When interstitial H near the SiO2/Si0.75Ge0.25(110) interface, with the Si0.75Ge0.25 strained to Si (d = 0.2 Å from interface 1 into Si0.75Ge0.25, q = +1: 1 Si neighbours, q = -1: 1 Si neighbours) is calculated with HISS (remark: one site in one model; its rebonding leaves an atom further out short of a bond; its depth differs with its charge; the same calculation in HSE06 missed its lab check), the effective correlation energy U_eff at charge state 0 is -0.64 eV.
When the reaction Rh(acac)(CO)2* → Rh(CH3C(O)CHC(CH2)O)(CO)2* + H* on Rh(211) precovered with 1.7 acac per nm² (1.78 nm² cell, acac: acetylacetonate) is calculated with harmonic transition-state theory on r2SCAN+rVV10//rev-vdW-DF2 (remark: the same calculation in rev-vdW-DF2 missed its lab check on clean surfaces' barriers; the slab's lower magnetic state isn't used; may be too fast, as any rise to the separated fragments isn't counted), the log10 of the forward rate coefficient in s⁻¹ at 200 °C is 4.4, the log10 of the forward rate coefficient in s⁻¹ at 300 °C is 5.7 and the log10 of the forward rate coefficient in s⁻¹ at 400 °C is 6.6.
When Ru(dmpd) adsorbed on Ru(10-15) precovered with 13.3 O per nm² (1.35 nm² cell, dmpd: 2,4-dimethylpentadienyl) is calculated with r2SCAN+rVV10//rev-vdW-DF2 (remark: the same calculation in rev-vdW-DF2 missed its lab check on clean surfaces; the search may have missed a lower arrangement of the layer; it binds differently on the clean surface), the coverage-induced change in adsorption energy from the clean surface (positive if weaker) is 2.15 eV.
When La-site Sc in hexagonal La2O3 (charge -1, spin 1/2, about Cs symmetry, nucleus: Sc with 4 O at 2.00 to 2.02 Å, part of the defect, 3.52 Å from the atom with the most spin) is calculated with hybrid DFT (HSE06) (remark: the cell is far too small for this state), the spin-up minus spin-down electron count in the atom's Voronoi cell is 0.011 electrons, the net s-electron spin within the atom's projector augmented-wave sphere is 0.001 electrons and the d-projected spin magnetization within the atom's PAW sphere is 0.011 electrons.
When o-Hf0.5Zr0.5O2 (Pca2₁, polar) (film constrained in plane to the (101) net of the polar phase, biaxially strained by +3%, own lowest-energy orientation, alloy modeled by one Hf16Zr16O64 SQS) is calculated with DFT (r2SCAN) (remark: not checked against measurements), the calculated E_gap is 4.47 eV.
We ran DFT (r2SCAN) on the 108 O atoms in amorphous Ga2O3 (defect-free, melt-quenched sample 7) (remark: such values missed their lab check; a learned potential made the glass) and found that its mean absolute ¹⁷O quadrupolar coupling constant C_Q over all sites is 5.27 MHz, its mean oxygen-17 quadrupolar coupling magnitude C_Q for the 99 atoms with 3 metal nearest neighbours is 5.46 MHz and its mean oxygen-17 quadrupolar coupling magnitude C_Q for the 7 atoms with 4 metal nearest neighbours is 2.54 MHz.
When the ligand transfer F* + AlCl(CH3)2 → Cl* + AlF(CH3)2, which hands Cl to a top Al atom (originally bonded to 6 F; already with 2 Cl in place of as many F) on α-AlF3(01-12) at its sixfold site (1.92 nm² cell) is calculated with r2SCAN+rVV10, the zero-point correction to the adsorption energy before reaction is 0.03 eV.
We ran r2SCAN+rVV10 on rescaled rev-vdW-DF2 geometries on O in a subsurface interstitial site below the Si-terminated (011) face of RhSi in the MnP structure (axes b < a < c, O adlayer of 5.1 atoms/nm² (4 per cell), minimum-energy site ≤ 2.15 Å deep for the most weakly bound atom, with the rest left on the surface) (remark: the same calculation in rev-vdW-DF2 missed its lab check on pure metals; reference state: metastable, as a structure with a displaced host atom lies lower) and found that its ΔE relative to on-surface O is 1.26 eV.
We ran r2SCAN-D4/SMD//B3LYP-D4 with no outer waters on the aqueous conversion of [TiO(C2H6O2)(H2O)3]²⁺ (distorted octahedral, singlet, ligand bound by 2 alcohol OH, protonated at coordinated alcohol O ×2) to [Ti(C2H5O2)(OH)(H2O)4]²⁺ (octahedral, singlet, ligand bound by 1 alcohol O, protonated at alcohol O) (balanced by liquid water; ligand, in any protonation state: ethylene glycol) (remark: not checked against measurements) and found that its standard Gibbs energy difference (products − reactants) at 25 °C is -12.0 kJ mol⁻¹.
We ran rev-vdW-DF2//r2SCAN+rVV10 on the reaction F(g) → F(surface) on F adsorbed on clean Ir(100), coverage 6.8 nm⁻² (surface area of 1.18 nm² per cell) (remark: r2SCAN+rVV10 missed its lab check) and found that its average ΔE of reaction over the coverage range from zero to the present coverage is -3.86 eV.
We ran hybrid DFT (HSE06) on interstitial H next to interstitial O in bixbyite In2O3 [Ia-3] (net spin 1 μB at charge +2 and 0 μB at charge +1, in a metastable form at charge +2) (remark: the pair isn't bound at some charges; from an extrapolated curve; such barriers missed their lab check, and real ones can be far lower) and found that its Marcus barrier height for electron trapping at the defect with charge +2 is 0.15 eV.
We ran r2SCAN+rVV10 on the etch step (*N)SiF3 + HF(g) + H2O(g) → *NH + H2O(g) + SiF4(g) (HF breaking the last Si-N back bond, with H2O as the proton's relay; once the site has reacted with 2 HF) on amorphous Si3N4 functionalized with NH2 (4.3/nm²) and NH (4.3/nm²) (at the silicon atom originally bound to fluorine at 1.57, 1.58 and 1.59 Å and to nitrogen at 1.68 Å, with the 1.68 Å bond being cleaved, 1.16 nm² slab model) (remark: one patch of a glass that a learned potential made; one site of one small amorphous model; the reference surface relaxed to a lower form; the surface is metastable, as it has a lower form) and found that its calculated pre-reaction bandgap of the thin slab with surface states is 4.15 eV.
We ran binary-encounter-Bethe (BEB) theory on Hartree-Fock orbitals with an ωB97M-V threshold on gaseous Si(SiH3)Cl3 (name: trichloro(silyl)silane) (remark: this method missed its lab check) and found that its peak electron-impact TICS is 15.6 Å².
When the band of the O-H stretch of OH bonded to Si (the lower in wavenumber of 2 such; 2 modes per cell) at the reacting site after the step O-HfCl3* + Me2NNH2 → O-HfCl2(NHNMe2)* + HCl (earlier: HfCl4 binds at O-H and loses Cl as HCl) on α-cristobalite SiO2(101) with 4.9 single silanols per nm² (1.6 nm² cell) is calculated with DFT (PBEsol) (remark: not checked against measurements; the product may have lower forms), the per-cell infrared absorption intensity for light polarized normal to the surface is 17 km/mol.
When an added Zr atom in a-HfO2 (q = +4 e, averaged over the simulation cells) is calculated with HSE06 on r2SCAN geometries (remark: not checked against measurements; a learned potential made the glass; a saddle is unconfirmed; a lower path may be missing), the energy barrier to migrate 10 Å from the most stable site is 5.86 eV.
When an O vacancy with added H near the interface of HfO2 on Ge(001) (0.4 Å into the amorphous HfO2 from interface 1, the upper (001) face of Ge against HfO2) is calculated with TASK (remark: one site in one model; one charge is only metastable; the passivant doesn't stay bonded at the defect; includes a wider rearrangement of the stack; the same calculation in HSE06 missed its lab check), the trap energy ET − EV for the +1/0 transition, referenced to the Ge valence band is 1.09 eV.
We ran HSE06 on r2SCAN geometries on a Ga atom (bonded to 5 O at 1.84 to 2.34 Å) in amorphous In-Ga-Zn oxide (In:Ga:Zn = 2:3:1) (defect-free, quenched sample 3) (remark: such values missed their lab check; a learned potential made the glass) and found that its gallium-71 quadrupolar coupling C_Q is -5.9 MHz.
We ran HSE06 on r2SCAN geometries on the perfect screw dislocation in GaAs [F-43m] (Burgers vector 1/2⟨110⟩, line along ⟨110⟩, core structure: shuffle set, in the middle of a six-membered ring, dipole array with cores 20 Å apart) (remark: this method missed its lab check) and found that its highest occupied level relative to the bulk VBM (bulk band gap 1.36 eV) is 0.18 eV and its lowest unoccupied level relative to the bulk VBM (bulk band gap 1.36 eV) is 1.06 eV.
When a Zn atom (bonded to 4 O; 2.84 Å from the defect) at an O vacancy with one H 2.4 Å away (charge -1; as H on metal; the missing O was bonded to 3 Ga; the metals nearest to the vacant site are Ga at 1.5 Å, Ga at 1.7 Å, Ga at 2.1 Å, Ga at 3.1 Å and Zn at 3.4 Å) in amorphous gallium zinc oxide with an atomic Ga:Zn ratio of 5:1 is calculated with HSE06 on r2SCAN geometries (remark: such values missed their lab check; a learned potential made the glass; metals trap two of the electrons), the ⁶⁷Zn NQCC (C_Q) is -17.5 MHz.
We ran r2SCAN+rVV10 on the band of the skeletal bend at Mo bonded to three Cl and three O (mixed with the skeletal bend at Hf bonded to Cl and six O; one mode per cell) at the reacting site after the step O-H* + MoOCl4 → O-MoOCl3* + HCl on hydroxylated monoclinic HfO2(-111) with terminal and bridging OH densities of 2.3 and 2.3 nm⁻² respectively (in-plane cell area of 1.3 nm²) (remark: not checked against measurements; other bonds also changed, which the equation doesn't show; the product may have lower forms) and found that its per-cell infrared absorption intensity for light polarized normal to the surface is 0.3 km/mol.
We ran r2SCAN+rVV10 on rescaled r2SCAN geometries on H diffusing interstitially in tetragonal niobium nitride (Nb4N3) [I4/mmm, no. 139] (remark: not checked against measurements; a lower path may have been missed) and found that its migration energy for three-dimensional diffusion excluding zero-point energy is 3.45 eV and its ZPE-corrected 3D migration barrier (ZPE from r2SCAN) is 3.57 eV.
When a substitutional Ge impurity neighboring a substitutional N impurity in cubic diamond (C) (q = -1, point group Cs) is calculated with PBEsol at r2SCAN's lattice, the mean separation of the defect's nitrogen atom from 2 neighbouring carbon atoms is 1.377 Å.
We ran DFT (r2SCAN) on an O atom (bonded to 1 In and 2 Ga; 3.06 Å from the defect) at an O vacancy holding two H (charge +2; as one H on metal and a hydroxyl; the missing O was bonded to 2 Ga and 1 Zn; nearest metals Ga at 1.6 Å, Zn at 2.7 Å, Ga at 2.8 Å, Ga at 2.8 Å and Ga at 3.1 Å) in a-InGaZnO (In:Ga:Zn = 1:2:1) (remark: not checked against measurements; a learned potential made the glass; without the cell's charged background, about 0.2 eV higher per unit of positive charge; with the core hole its sign may differ) and found that its O 1s binding energy shift without final-state effects, relative to the O average in the defect-free film is 0.01 eV and its initial-state O 1s core-level binding energy shift relative to the same atom in the defect-free structure is 0.24 eV.
We ran DFT (r2SCAN) on Na on Ti's site in tetragonal BaTiO3 [P4mm] (remark: the perfect host is probably unstable at 0 K) and found that its Q_Bader(Na), q = +1 is 0.87 e.